DFT results

Within r2SCAN molecular dynamics, the recoil ejection of H from the surface of α-cristobalite SiO2(101) with 4.9 Si-CH3 per nm² (kick along the outward normal to the H atom, which has 1 H-C bond to the surface and is outermost, 1.63 nm² cell at 0 K, one trajectory after a recoil of 5.198 eV) is found to have an attractive force drawing H back to the surface after 1.79 fs of 4.19 eV/Å, an attractive force drawing H back to the surface after 4.1 fs of 3.80 eV/Å, an attractive force drawing H back to the surface after 7.65 fs of 1.49 eV/Å, an attractive force drawing H back to the surface after 16.76 fs of 0.20 eV/Å and an attractive force drawing H back to the surface after 32.46 fs of 0.00 eV/Å. Within r2SCAN meta-GGA, wurtzite-structure GaN with 16.7% of its cation sites occupied by Lu ((0001) film at -3% biaxial strain, one quasi-random Ga40Lu8N48 cell) (remark: not checked against measurements) is found to have a longitudinal bulk acoustic wave velocity along the c axis, open circuit of 7.06 km s⁻¹. Within r2SCAN meta-GGA, an In atom (bonded to 5 O; 3.72 Å from the defect) at an O vacancy holding two H (charge 0; as two H on metals; the missing O was bonded to 2 Ga and 1 Zn; nearest metals Ga at 1.7 Å, Ga at 1.9 Å, Zn at 3.4 Å, In at 3.9 Å and Ga at 4.1 Å) in amorphous InGaZnO4 of low density (5.24 g/cm³) (remark: not checked against measurements; a learned potential made the glass; with the core hole its sign may differ) is found to have an initial-state contribution to the In 1s binding energy shift from the average over In atoms in the defect-free film of -0.25 eV and an initial-state In 1s core-level binding energy shift relative to the same atom in the defect-free structure of 0.10 eV. Within a collision-limit estimate on ωB97M-V//PBE0-D3(BJ), the gas-phase reaction MoF5(NMe2) → MoF5 + NMe2 (remark: not checked against measurements; unsure, as CCSD(T) disagrees) is found to have a log10 of the upper-bound first-order rate constant (s⁻¹) in the high-pressure limit at 200 °C of 0.2, a log10 of the upper-bound first-order rate constant (s⁻¹) in the high-pressure limit at 300 °C of 3.7 and a log10 of the upper-bound first-order rate constant (s⁻¹) in the high-pressure limit at 400 °C of 6.1. An In atom (neighbours O at 2.02, 2.11, 2.20 and 2.22 Å; nearest metal Zn at 2.77 Å; 1.6 Å from the defect) with the most spin in its sphere at an O vacancy (charge +1; the missing O was bonded to 2 In and 1 Zn; nearest metals In at 1.6 Å, Zn at 2.1 Å, In at 2.5 Å, In at 2.6 Å and Zn at 2.7 Å) in a-InZnO (In:Zn = 5:1) was studied in LAK on r2SCAN geometries (remark: a learned potential made the glass; it may ionize in a larger cell; this form is never the stable one in HSE06), where its atomic s spin population ρ$_{s}$ in the PAW sphere equals 0.063 electrons, its p-projected spin density integrated over the atomic PAW sphere equals 0.056 electrons and its spin-up minus spin-down d occupation in the atom's PAW sphere equals 0.005 electrons. NaPd3H2 (Cmmm) (r2SCAN structure, axes c < a < b) was studied in LAK, where its ballistic conductance per unit area across the (001) plane equals 0.612 ×10¹⁵ S/m², its ballistic conductance per unit area across the (100) plane equals 0.364 ×10¹⁵ S/m², its ballistic conductance per unit area across the (010) plane equals 0.411 ×10¹⁵ S/m², its ballistic conductance per unit area across the (110) plane equals 0.364 ×10¹⁵ S/m², its ballistic conductance per unit area across the (101) plane equals 0.573 ×10¹⁵ S/m² and its ballistic conductance per unit area across the (011) plane equals 0.590 ×10¹⁵ S/m². the reaction Ta(CH3CH(CH2)CH3)(CH3)3Cl* → Ta(CH3)3Cl* + CH3CH(CH2)CH3* on Al-terminated Al3Ta(110) was studied in harmonic transition-state theory on rev-vdW-DF2 (remark: this method missed its lab check on barriers), where its lg(k$_{fwd}$/s⁻¹) at 200 °C equals 7.9, its lg(k$_{fwd}$/s⁻¹) at 300 °C equals 8.7, its lg(k$_{fwd}$/s⁻¹) at 400 °C equals 9.3 and its log₁₀(k_−1/s⁻¹), reverse step, per site with θ = 1 for each reacting adsorbate, T = 300 °C equals -3.4. Within ωB97X-D3(BJ), the gas-phase oxidative addition Ir(C2H4)(acac) + H2O → IrH(C2H4)(acac)(OH) (acac: acetylacetonate) is found to have an entropy of activation at 298 K and 1 bar (singlet pathway, from separated reactants) of -157.7 J/(mol K) and a ΔZPE‡ (singlet, relative to separated reactants) of 1.9 kJ/mol. the reaction Ir(EtCp)(chd)* → Ir(cyclo[CH2CHCHCHCHCH])(EtCp)* + H* on Ir(111) (chd: 1,3-cyclohexadiene) was studied in RPBE//rev-vdW-DF2 (remark: the reactant is unbound in this method, so this means little), where its forward activation barrier from the adsorbed reactant equals 0.06 eV. Within LC-ωPBE-D3(BJ)/SMD//B3LYP-D4, the aqueous cleavage of the Si-O bond of Si(CH3)(OH)2-OH (a cluster model of a low-k organosilicate) by HF with H3O⁺ (3 further explicit waters, etchant at 1 mol/L, its parts already together, associative path) (remark: this method missed its lab check) is found to have a Gibbs free energy of the reactant complex relative to the separated reactants at 25 °C of 23.5 kJ/mol, a G(TS1) − ΣG(isolated reactants) at 25 °C (Si–F bond formation and 3 H transfers) of 69.0 kJ/mol, a Gibbs free energy of the first intermediate (adduct) relative to the separated reactants at 25 °C of 27.8 kJ/mol, a relative Gibbs energy of the adduct INT2 (25 °C, separated reactants as zero) of 27.5 kJ/mol and a Gibbs free energy of the product complex relative to the separated reactants at 25 °C of -0.6 kJ/mol. The reaction AlH3(NMe3) → AlH2(NMe3)* + H* (AlH3(NMe3) = trihydrido(trimethylamine)aluminium) at a full inhibitor layer of aniline (bound by aniline → C6H6N* + ½ H2; 1.9 per nm²) on bare Ru(0001) (1.57 nm² cell, gas at 10 Pa) was studied in transition-state theory on optB88-vdW//r2SCAN+rVV10 (remark: not checked against measurements; with estimated vibrations), where its activation energy of the reaction from the adsorbed state, from the local Arrhenius slope at 250 °C equals 0.24 eV, its log10 of the rate constant from the adsorbed state in s⁻¹ at 250 °C equals 10.8 and its log10 of the reaction probability at 250 °C equals 0.0. the dissociative attachment of a free electron to InCl$_{3}$(PH$_{3}$) (gas phase, products InCl$_{2}$(PH$_{3}$)⁻ and Cl) was studied in r2SCAN-D4//ωB97X-D3(BJ) (remark: not checked against measurements), where its 0 K thermochemical threshold energy equals 0.97 eV. Within ωB97X-D3(BJ), gaseous MoO2(OEt) (name: ethoxodioxomolybdenum) is found to have a zero-point energy correction of 2.094 eV. Within r2SCAN+rVV10, a slab model of the monoclinic HfO$_{2}$ ($\bar{1}$11) surface (P21/c, free-standing, 5 cation layers) (with 5 H2O taken up on each face per 44 Å² cell) (remark: not checked against measurements; some molecules are loosely bound and turn easily; sensitive to the arrangement of H; the k-mesh can miss a band edge) is found to have an IP (average of both sides) of 6.58 eV, an average electron affinity (EA) of the top and bottom surfaces of 1.92 eV and a calculated energy band gap (counting any surface states) of 4.66 eV. A substitutional N impurity at the O site next to an O vacancy in bixbyite O$_{3}$Sc$_{2}$ (charge +1, atom: N with 4 Sc at 1.99 to 2.29 Å, part of the defect) was studied in r2SCAN meta-GGA, where its net Bader charge on N in the ground state equals -1.76 e. Within r2SCAN-D4//PBE0-D3(BJ), the gas-phase reaction cyclo[C(CH3)CH2CH2CH2CH2CH] → cyclo[C(CH3)CHCH2CH2CHCH] + H2 (remark: the same calculation in ωB97M-V missed its lab check on main-group barriers) is found to have a ΔH‡ at 298 K for one step of 234.5 kJ/mol. Interstitial Ag diffusion in wurtzite GaN (P6$_{3}$mc) (path: the lowest for long-range travel within one plane, charge +1) was studied in HSE06 hybrid DFT (remark: a rival form or path lies close; not checked against measurements), where its ΔV$_{m}$ (> 0 if the migration barrier rises under compression) equals 0.1 Å³, its slope of migration energy vs. tensile biaxial strain in the (001) plane equals -58 meV/%, its (∂E$_{m}$/∂ε)_min over orientations, uniaxial stress along [100], tension positive equals -25 meV/% and its largest (most positive) strain coefficient of the migration energy among orientations, under uniaxial tension along [100] equals -9 meV/%. Within DFT (PBEsol), the band of the antisymmetric B-Cl stretch of Cl bonded to B (one mode per cell) at the reacting site after the step BCl3(g) → BCl2* + Cl* (at the two atoms of one dimer (bare Si and bare Si)) on otherwise H-passivated Si(001)-(2×1) surface (2.4 nm² cell) (remark: the product may have lower forms) is found to have a ν̃_harm of 893 cm⁻¹. The reaction O-H* + WF6 → O-WF5* + HF (first ligand exchange) on hydroxyl-terminated α-Al$_{2}$O$_{3}$(0001), 15.3 bridging OH per nm² (1.37 nm² cell) was studied in ωB97M-V//r2SCAN+rVV10 (remark: r2SCAN+rVV10 missed its lab check on barriers), where its activation barrier from an intermediate equals 0.47 eV, its saddle-point energy relative to the separated reactants equals -0.57 eV, its activation energy of the reverse reaction starting from an intermediate equals 0.78 eV and its E$_{a}$,overall incl. desorption (largest energy increase from any state to a later one) equals 0.79 eV. The initial uptake of MoCl5 after the inhibitor aniline (100 Pa; a full layer wherever it stays) on bare Mo(110) versus methylated amorphous SiO2 (a model of SiOCH), with 2.8 Si-CH3 and 1.4 OH per nm² (precursor at 10 Pa) was studied in transition-state theory on optB88-vdW//r2SCAN+rVV10 (no better than guessing on published processes) (remark: r2SCAN+rVV10 missed its lab check on sticking probabilities; first steps on ideal surfaces, not a film's selectivity; one patch of a glass that a learned potential made; the slab may have a lower form; this approach missed its lab check on selectivity; uptake on SiOCH is rough), where its log10 of the relative uptake rate on Mo(110) versus SiOCH at 250 °C equals 2.3 and its log10 of the relative uptake rate on Mo(110) versus SiOCH at 550 °C equals 1.2. Within B2GP-PLYP-D3(BJ)//ωB97X-D3(BJ), gaseous GaCl2(dmp) (name: dichloro(3-dimethylaminopropyl)gallium) (remark: not checked against measurements) is found to have a vertical IP of 9.48 eV, an IE_ad of 8.48 eV, an adiabatic electron affinity (AEA) for forming the rearranged anion of 0.00 eV and a VDE of the anion after isomerisation of 2.28 eV. Within HSE06-D3//r2SCAN+rVV10, sulfur adatom on the bare monoclinic ZrO$_{2}$ ($\bar{1}$11) facet (coverage 0.75 per nm²) (remark: not checked against measurements) is found to have an adsorption energy (negative if bound) of -2.87 eV. The reaction [C2H3O2]* + MoCl5 → Cl* + [C2H3O2]MoCl4* at a full inhibitor layer of acetic acid (bound by AcOH + OH* → C2H3O2* + H2O; 5.6 per nm²) on native copper oxide modeled as Cu$_{2}$O(100) with 5.6 bridging OH nm⁻² (1.43 nm² cell, gas at 10 Pa) was studied in transition-state theory on rev-vdW-DF2//r2SCAN+rVV10 (remark: not checked against measurements; from a constrained structure, not a true saddle; its electronic state is in doubt; the product can fall back, so it assumes a further step that takes 1 s; the top may be a constrained point on the way into the layer; with estimated vibrations), where its log₁₀ of the net reaction rate per surface site (s⁻¹) at 250 °C, side reactions ignored equals -9.0, its log₁₀ of the net reaction rate per surface site (s⁻¹) at 400 °C, side reactions ignored equals -9.9 and its log₁₀ of the net reaction rate per surface site (s⁻¹) at 550 °C, side reactions ignored equals -10.5. Within ωB97M(2) with measured sublimation enthalpies, the overall ALD reaction Mo(PF$_{3}$)$_{6}$(g) + 6 N$_{2}$O(g) → Mo(s) + 6 POF$_{3}$(g) + 6 N$_{2}$(g) (remark: the same calculation in ωB97M-V missed its lab check) is found to have an enthalpy change of the reaction at 298 K of -20.05 eV.